First-principles data

stannite Cu2HgSiTe4; revTPSS (remark: doubtful: it includes the strain energy of another functional's geometry); formation enthalpy: 0.0 eV/atom